Computed values

formula & space group & case & functional & remark & result \\
\hline
Al₄SnSe₇ (aluminum tin selenide) & Pc & Al vacancy, site 2a at 0.5 0.07 0.0 & r²SCAN+rVV10 with HSE06 band edges & - & unpaired electrons (charge -1) 0.00; unpaired electrons (charge -2) 1; unpaired electrons (charge -3) 0.00 \\
VCa₂O₄Cl & Pbcm & vanadium vacancy & r²SCAN with HSE06 band edges & further charges may be stable & unpaired electrons (charge +2) 1; unpaired electrons (charge +1) 0.00; unpaired electrons (charge 0) 1; unpaired electrons (charge -1) 0.00; unpaired electrons (charge -2) 1; unpaired electrons (charge -3) 0.00 \\
Ga₂TeS₂ & Cc & S-on-Ga antisite defect, site 4a at 0 0.07 0 & r²SCAN+rVV10 with HSE06 band edges & - & unpaired electrons (charge +1) 0.00; unpaired electrons (charge 0) 1; unpaired electrons (charge -1) 0.00; unpaired electrons (charge -2) 1; unpaired electrons (charge -3) 0.00 \\
Li₃AlN₂ (lithium aluminum nitride) & Ia3̄ & N vacancy, site 8a at 0 0 0 & r²SCAN with HSE06 band edges & - & unpaired electrons (charge +3) 0.00; unpaired electrons (charge +2) 1; unpaired electrons (charge +1) 0.00; unpaired electrons (charge 0) 1 \\
BaSiP₂O₈ & C2/m & Ba vacancy & r²SCAN with HSE06 band edges & - & unpaired electrons (charge -1) 1; unpaired electrons (charge -2) 0.00 \\
MgO & Fm-3m & Mg vacancy & r²SCAN with HSE06 band edges & further charges may be stable & unpaired electrons (charge -1) 1; unpaired electrons (charge -2) 0.00 \\
BaIn₂O₄ (barium indium oxide) & P2₁/m & substitutional K impurity at the Ba site & r²SCAN with HSE06 band edges & further charges may be stable & unpaired electrons (charge 0) 1; unpaired electrons (charge -1) 0.00 \\
cubic Dy₂O₃ & - & Mo at an interstitial site & r²SCAN with HSE06 band edges & further charges may be stable & unpaired electrons (charge +6) 0.00; unpaired electrons (charge +5) 1; unpaired electrons (charge +4) 2; unpaired electrons (charge +3) 3; unpaired electrons (charge +2) 2; unpaired electrons (charge +1) 1 \\